r2SCAN run on V₆MoMn₅ [Immm] finished: formation energy = -0.2 eV per atom
r2SCAN run on Mg4IrBi [C2/c] finished: formation energy = -0.3 eV per atom
r2SCAN+rVV10 run on BaPbI [R-3m] finished: formation energy = -1.3 eV per atom
r2SCAN+U run on Ce₂Br₃Cl₂ [C2/m] finished: formation energy = -2.4 eV per atom
r2SCAN run on RbEuMo₂O₈ [P4/nnc] finished: formation energy = -2.5 eV per atom
r2SCAN+rVV10 run on BaCuTaS₄ [P2₁/m] finished: formation energy = -1.3 eV per atom
r2SCAN run on Cs₄PbNp₃O₁₂ [Im-3m] finished: formation energy = -2.6 eV per atom
r2SCAN run on Au2In3Ga [P-4m2] finished: formation energy = -0.3 eV per atom
r2SCAN+rVV10 run on Cs₃Ag₂CaBr₉ [P-3m1] finished: formation energy = -1.4 eV per atom
r2SCAN+rVV10 run on C₃H₁₅Cl₃MnNO₃P [P2₁] finished: formation energy = -0.8 eV per atom
r2SCAN run on WCr22C6 [Fm-3m] finished: formation energy = 0.1 eV per atom
r2SCAN run on BaAuGa [P-6m2] finished: formation energy = -0.7 eV per atom
r2SCAN run on Sc₂MgP₂ [P4/mbm] finished: formation energy = -1.2 eV per atom
r2SCAN run on Pu3Ga4Al7 [C2/m] finished: formation energy = -0.4 eV per atom
r2SCAN run on La2CuAl3 [P63/mmc] finished: formation energy = -0.4 eV per atom
r2SCAN run on Na₂Ca₂Ta₃O₁₀ [I4/mmm] finished: formation energy = -3.0 eV per atom
r2SCAN run on RhSe [R3m] finished: formation energy = -0.4 eV per atom
r2SCAN run on Y₃Ag₃Au₂ [P-62m] finished: formation energy = -0.6 eV per atom
r2SCAN+rVV10 run on IrHCl₄ [C2/c] finished: formation energy = -0.7 eV per atom
r2SCAN+U run on BiCrBO₅ [C2/c] finished: formation energy = -2.0 eV per atom
r2SCAN run on Ba₂ZnSn₃ [Pmm2] finished: formation energy = -0.6 eV per atom
r2SCAN run on Ca5(PO4)3Br [P63/m] finished: formation energy = -3.1 eV per atom
r2SCAN run on Ca5Pt2Sb [I4/mcm] finished: formation energy = -1.0 eV per atom
r2SCAN run on Y₂₀Si₁₂C [P2/m] finished: formation energy = -0.8 eV per atom
r2SCAN+rVV10 run on PtSnS₄ [C2/m] finished: formation energy = -0.5 eV per atom
r2SCAN+rVV10 run on RbSbCl₄ [P2₁/c] finished: formation energy = -1.5 eV per atom
r2SCAN run on KSrCoH₆ [F-43m] finished: formation energy = -0.5 eV per atom
r2SCAN run on Li₂HfTiIr₂Ge₂ [P-4m2] finished: formation energy = -0.8 eV per atom
r2SCAN+rVV10 run on CsLiSnBr6 [P312] finished: formation energy = -1.3 eV per atom
r2SCAN run on K₂Cu₂IrO₆ [R-3m] finished: formation energy = -1.0 eV per atom
r2SCAN run on ScCuGa₂ [Cmcm] finished: formation energy = -0.5 eV per atom
r2SCAN run on LaAu₂Al₃ [P6/mmm] finished: formation energy = -0.7 eV per atom